[HSE] B2NP in Pmn21, -2.25% uniaxial strain along [010], other dimensions held: theoretical smallest direct gap = 1.730 eV